We ran r2SCAN on the (010) facet of VWGeSi3 in Amm2, No. 38 (film thickness 6.8 Å) and found that its DOS spin polarization near EF is -29.80 % and its highest spin magnetic moment among all atomic sites is 1.472 μ_B. We ran r2SCAN on the (101) facet of intermetallic FeCo3Ga2 in P4/mmm, No. 123 (film thickness 10.8 Å) (remark: doubtful) and found that its DOS spin polarization near EF is -0.39 %. When neutral Ni_Si (9-fold site) in HfNi6Si4 (hafnium nickel silicide) in P-6m2, No. 187 (supercell of 33 atoms) is calculated with r2SCAN, the DOS spin polarization near EF is -14.02 %, the total spin moment per cell is 1.069 μ_B and the highest spin magnetic moment among all atomic sites is 0.903 μ_B. We ran N12 on Fe_Cu in SrCuGe (strontium copper germanide) in P-6m2, No. 187 (on 1 of 8 sublattice sites) and found that its DOS spin polarization near EF is -3.07 %, its total spin moment per cell is 1.856 μ_B and its highest spin magnetic moment among all atomic sites is 1.876 μ_B. We ran r²SCAN+rVV10 on the (010) facet of intermetallic FePt3Ni4 in Immm, No. 71 (film thickness 9.4 Å) (remark: doubtful) and found that its DOS spin polarization near EF is -73.58 %. When a (0001) film of Pd3Ni (about 9 Å thick, with Pt for the outermost Pd) is calculated with LDA, the DOS spin polarization near EF is -57.50 % and the highest spin magnetic moment among all atomic sites is 0.911 μ_B. We ran r2SCAN on Mn_Ti in ZrTi2TaGe2 (zirconium titanium tantalum germanide) in P4mm, No. 99 (on 1 of 8 sublattice sites) and found that its DOS spin polarization near EF is 6.03 %, its total spin moment per cell is 1.425 μ_B and its highest spin magnetic moment among all atomic sites is 2.055 μ_B. When the (10-11) facet of intermetallic MnPt2Sn4 in R-3m, No. 166 (film thickness 11.1 Å) is calculated with LDA (remark: doubtful), the DOS spin polarization near EF is -22.22 %. We ran r2SCAN on the (10-10) facet of MnAl6Si2 (manganese aluminum silicide) in P-62m, No. 189 (film thickness 5.9 Å) (remark: doubtful) and found that its DOS spin polarization near EF is 18.11 %. When In_Ga (2-fold site) in intermetallic FeGa5 in I4/mcm, No. 140 (on 1 of 20 sublattice sites) is calculated with HSE12s (remark: doubtful), the DOS spin polarization near EF is -20.74 %, the total spin moment per cell is 10.42 μ_B and the highest spin magnetic moment among all atomic sites is 3.051 μ_B. When Zn substituting for Au in AuCr4GaS8 in F-43m (1 in 4) is calculated with r2SCAN (remark: not the ground state; doubtful), the DOS spin polarization near EF is 30.26 %. When intermetallic ScHfCuGa in F-43m, No. 216 is calculated with r2SCAN, the DOS spin polarization near EF is 2.41 % and the highest spin magnetic moment among all atomic sites is 0.302 μ_B. We ran PBEsol on a slab cut parallel to the (001) plane of intermetallic Rh2Ni3 (t_film ≈ 13 Å, surface ∥ parent {110}_cubic, outermost Ni → Pt) and found that its DOS spin polarization near EF is -7.08 %. When the (10-10) facet of intermetallic GdPdAl in P-62m, No. 189 (film thickness 6.2 Å) is calculated with PBEsol, the DOS spin polarization near EF is -36.33 % and the highest spin magnetic moment among all atomic sites is 6.969 μ_B. We ran r2SCAN on the (110) surface of Zr4MnRh3 in P4/mmm (11.4 Å film) and found that its DOS spin polarization near EF is -6.56 % and its highest spin magnetic moment among all atomic sites is 3.619 μ_B. When a neutral Cr-on-Al antisite (14-fold site) in LuCr4Al8 in I4/mmm (26-atom cell) is calculated with PBEsol (remark: doubtful: the cells may be in different spin or electronic states, so their differences needn't come from the stated change), the DOS spin polarization near EF is 1.37 % and the total spin moment per cell is 0.209 μ_B. We ran PBEsol on a 2D sheet of Hf2VTe6 (hafnium vanadium telluride) in C2/m, No. 12 (N = 2 layers) and found that its DOS spin polarization near EF is 70.34 % and its highest spin magnetic moment among all atomic sites is 1.520 μ_B. When Ni_Mn in Cu3Au-type MnPt3 (on 1 of 8 sublattice sites) is calculated with OFR2 (remark: doubtful), the DOS spin polarization near EF is 12.45 % and the total spin moment per cell is 30.53 μ_B. We ran PBEsol on neutral Vac_Ba (site 1 of 2) in Ba3ScTi2O9 (barium scandium titanium oxide) in P-3m1, No. 164 (supercell of 30 atoms) (remark: doubtful) and found that its DOS spin polarization near EF is -42.09 % and its total spin moment per cell is 3.874 μ_B. When Mo_Ta in Ba2TiTaO6 (barium titanium tantalum oxide) in Fm-3m, No. 225 (on 1 of 4 sublattice sites) is calculated with r²SCAN+rVV10 (remark: doubtful), the DOS spin polarization near EF is 9.26 % and the total spin moment per cell is 4.24 μ_B. When the (110) facet of intermetallic MnCoPtAl in F-43m, No. 216 (film thickness 4.2 Å) is calculated with LDA (VWN) (remark: doubtful), the DOS spin polarization near EF is -27.03 %. We ran HSE06 on Fe_Ni in intermetallic CaNi2Zn3 in P6/mmm, No. 191 (on 1 of 12 sublattice sites) and found that its DOS spin polarization near EF is -0.15 %, its total spin moment per cell is 2.654 μ_B and its highest spin magnetic moment among all atomic sites is 3.030 μ_B. When Co_Rh in Ba3CaRh2O9 (barium calcium rhodium oxide) in P-3m1, No. 164 (on 1 of 4 sublattice sites) is calculated with PBEsol, the DOS spin polarization near EF is -30.73 %. We ran TM on ZrVTe4 in P2/m and found that its DOS spin polarization near EF is 55.89 % and its highest spin magnetic moment among all atomic sites is 1.514 μ_B.